DFT results

compound  symmetry  theory  net spin moment [Bohr magnetons per atom]
O1 V1  I4/mmm, tetragonal  LAK  0.00